Calculated properties

| Compound | Symmetry | Theory | Interband ε2 (3 eV) | Interband ε2 (5 eV) |
|---|---|---|---|---|
| tetragonal Ti5Mo4In | P4/mmm, tetragonal | DFT-r2SCAN | 19 | 13 |
| hexagonal Ca3PdIn3Sn2 | P-62m, hexagonal | DFT-r2SCAN | 12 | 5.5 |